First-principles data

| crystal | symmetry | case | theory | remark | result | experiment |
|---|---|---|---|---|---|---|
| Al4 As3 P1 | Pc | at the lattice parameters of Ga<sub>4</sub>PAs<sub>3</sub> | LDA | - | m<sub>h</sub>* (harmonic average over directions) 0.257 m_0 | - |
| LuBiAl2O6 | Fm-3m | - | PBEsol | doubtful | m<sub>h</sub>* (harmonic average over directions) 0.934 m_0 | - |
| B1 N4 Sc1 Y2 | Cm | - | LDA | - | m<sub>h</sub>* (harmonic average over directions) 1.617 m_0 | - |
| rock-salt MgO | - | - | PBE | - | m<sub>h</sub>* (harmonic average over directions) 0.860 m_0 | - |
| Na2Zn2CSe | P4mm | - | PBEsol | - | m<sub>h</sub>* (harmonic average over directions) 0.777 m_0; G<sub>Hill</sub> 23.08 GPa; Young's modulus (Voigt–Reuss–Hill average) 54.73 GPa; C11 103.6 GPa; C12 36.42 GPa | - |
| HfSiC2 | P3m1 | -1% biaxial strain in the (11-20) plane | PBE+SOC | doubtful | m<sub>h</sub>* (harmonic average over directions) 0.833 m_0 | - |
| Cd2 O8 S1 Se1 | Amm2 | -0.8% (001) biaxial strain | PBE+D3(BJ) | - | m<sub>h</sub>* (harmonic average over directions) 1.666 m_0; E<sub>strained</sub> − E<sub>unstrained</sub> 0.790 meV per atom; ⟨σ<sub>∥</sub>⟩ (tension positive) -1.104 GPa | - |
| 4H-ZnS | P63mc | +1.5% biaxial strain in the (0001) plane | LDA | - | m<sub>h</sub>* (harmonic average over directions) 0.361 m_0; ⟨σ<sub>∥</sub>⟩ (tension positive) 2.477 GPa | unstrained ZnS (phase not stated): hole mass = 0.57 m_e (average weighted mass) |
| Al1 Ga1 N2 | P3m1 | +3% (0001) biaxial strain, out-of-plane dimension fixed | PBEsol | - | m<sub>h</sub>* (harmonic average over directions) 0.582 m_0; E<sub>strained</sub> − E<sub>unstrained</sub> 28.28 meV per atom; ⟨σ<sub>∥</sub>⟩ (tension positive) 12.94 GPa | - |
| HfTi3O8 | Cm | -3.6% biaxial strain in the (001) plane, other dimensions held | PBEsol | - | m<sub>h</sub>* (harmonic average over directions) 2.586 m_0; ⟨σ<sub>∥</sub>⟩ (tension positive) -17.44 GPa | - |
| CdZnTe2 | P3m1 | at 6 GPa | PBE+D3+SOC | - | m<sub>h</sub>* (harmonic average over directions) 0.210 m_0 | - |
| Hf1 S8 Sn3 | C2/m | - | TPSS | - | m<sub>h</sub>* (harmonic average over directions) 0.754 m_0 | - |